Simulation summary

PET-OMat-S (machine-learned potential) predicts that Mg5HgSe5Te in P3m1 has a bulk modulus of 42 GPa. DFT-PBEsol predicts that InGaSb2 in Cm has a volume of 24.6 Å³ per atom. DFT-r2SCAN predicts that B2 CoFe in Pm-3m has a density of states within about 0.2 eV of the Fermi level of 0.333 states/eV per atom, a mean Fermi velocity of 6.804 10⁵ m/s, a spin polarisation near the Fermi level of -20.64 % and a largest spin moment on one atom of 3.049 μB. In the lab, CoFe (Pm-3m) shows an ordered moment of 2.9 μB (for Fe). DFT-PBE gives ZrAgZnC2 in I-4m2 (-0.8% biaxial strain in the (001) plane) a volume of 19.0 Å³ per atom.